compound	space group	theory	result
HfW2S6	P-31m	r2SCAN+D3(BJ)	formation energy -1.01 eV atom⁻¹
Ta₂Pt₂In	I4/mmm	PET-OMAD-S (machine-learned potential)	lowest Γ-point phonon frequency excluding acoustic modes (imaginary reported as negative) 66.04 cm^-1
Cu₃Co₄Ge₂	P3̄m1	PBEsol	formation energy -0.04 eV atom⁻¹
BeAg₂SiS₄	I4̄	PBEsol	hole effective mass (harmonic mean over directions) 0.887 mₑ; isotropic shear modulus μ (Hill approximation) 24.81 GPa; E_Hill 67.43 GPa; second-order elastic constant C11 108.8 GPa; second-order elastic constant C12 70.96 GPa; second-order elastic constant C13 66.64 GPa